{"formula": "B2 ScCd", "xc": "derived from the RPA on formation and cohesion (on PBEsol's orbitals)", "energy of formation of the compound per atom of cadmium at the RPA level [eV]": -0.67}